First-principles data

Compound	Space group	Case	Functional	Result
AuGaSe2	P-3m1	-	PET-OMat-S (machine-learned potential)	wavenumber of the lowest-lying optical phonon at the Brillouin zone centre (negative if imaginary) 51.63 1/cm
MoP	P63/mmc	+1.5% biaxial strain in the (10-10) plane	r2SCAN	N(E) within ~0.2 eV of EF 0.406 states/eV per atom